At the r2SCAN+rVV10 level, Bi2 Rh3 Te2 (space group C2/m, No. 12) shows a formation enthalpy of -0.29 eV atom⁻¹.

At the r2SCAN level, a neutral titanium vacancy defect (Vac$_\text{Ti}$) in Ti3 W1 (space group Fm$\bar{3}$m, No. 225) (site 8c at 0.25 0.25 0.25, Ti-rich) shows a formation energy of 0.89 eV.

At the r2SCAN level, the (101) face of potassium pentafluoroaluminate (space group P4/mmm, No. 123) (terminated by half a layer of KF, with 2 F beneath) shows an occupied surface-state energy relative to the VBM of 0.36 eV and an isotropic part of the surface stress tensor (positive for tension) of 0.3 N/m.

At the r2SCAN level, the (11$\bar{2}$0) face of Ca1 Mg2 O12 S3 (space group P6$_3$/m, No. 176) (terminated by 2 O, with 2 O, S and 2 S beneath, from the bulk band edges) shows an electron affinity χ of 2.93 eV.

According to r2SCAN, Fe and Ga on each other's sites in Fe4CoGa2 (space group R-3m) (charge: 0) has an energy required to interchange two atoms on nearby lattice sites of -0.17 eV.

At the r2SCAN with HSE06 band edges level, a boron dopant on a silicon site (B$_\text{Si}$) in dibarium silicide (space group Pnma, No. 62) (in the growth that favours it most) (remark: further charges may be stable) shows an E$_{form}$ (E$_F$ at midgap) of 1.78 eV.

According to r2SCAN+rVV10, the (10-1) surface of RbVP2S7 (space group C2) (ending in S over P, S, S and RbVS) has a theoretical E$_g$(surface) of 0.85 eV.

At the r2SCAN level, the (110) surface of GdY15O24 (space group C2) (ending in Y3O6 over Y, from the bulk band edges) shows an electron affinity χ of 0.52 eV.